DFT results

ZrNi4Sn (space group F-43m) was studied in MACE-MPA-0 (machine-learned potential), where its cell volume per atom equals 13.7 Å³/atom.
Within GGA-PBEsol, Pt6 Sn1 Ta1 (space group P4/mmm, no. 123) is found to have a cell volume per atom of 15.8 Å³/atom.